| compound | symmetry | theory | remark | mass density [g/cc] | lab value |
|---|---|---|---|---|---|
| tetragonal ErGa₆ | P4/nbm | DFT-r2SCAN | - | 7.49 | - |
| monoclinic Sr₂SnVO₆ | P2₁/c | r2SCAN+U | - | 5.90 | - |
| hexagonal lanthanum fluoride (LaF₃) | P6₃cm | DFT-r2SCAN | - | 5.95 | LaF3 (P-3c1): density 5.94 g/cm³ (given as specific gravity) |
| YNbAl | P4/nmm | DFT-r2SCAN | elastically unstable | 5.08 | - |